| formula | system | theory | d_Ge–Ge in the final state (FS), shorter of two bonds formed [Å] | bond length r(Ge–Ge) in the reaction product (longer of two bonds created) [Å] |
|---|---|---|---|---|
| H/Si(110) surface, H-covered everywhere but the reaction site | reaction GeCl2(g) → GeCl2* (addition to dangling bonds; the Ge atom bridges the two sites) at two bonded surface atoms (bare Ge and bare Ge), 1.25 nm² cell | r2SCAN+rVV10 | 2.47 | 2.47 |